Simulation summary

Crystal & Space group & Functional & Electronic part of the relative permittivity at the r²SCAN level \\
\hline
Mg(SO3F)2·2H2O & P-1 & DFT (r2SCAN) & 2.16 \\
cubic Ag₃TaS₄ & P4̄3m, cubic & DFT (r2SCAN) & 4.56 \\
triclinic ordered Cs₀.₅Li₀.₅HgBr₃ & P1, triclinic & DFT (r2SCAN) & 3.63 \\
LiSiBO4 & I-4 & DFT (r2SCAN) & 2.60 \\
orthorhombic K₂H₄Si₃B₂O₁₂ & Fdd2, orthorhombic & DFT (r2SCAN) & 2.39 \\
monoclinic Lu₂B₄O₈(C₂O₄) & C2, monoclinic & DFT (r2SCAN) & 2.80 \\
monoclinic BaPb(CO₃)₂ & Pm, monoclinic & DFT (r2SCAN) & 3.43 \\
hexagonal LiBa₂AgAs₂ & P6̄m2, hexagonal & DFT (r2SCAN) & 9.91 \\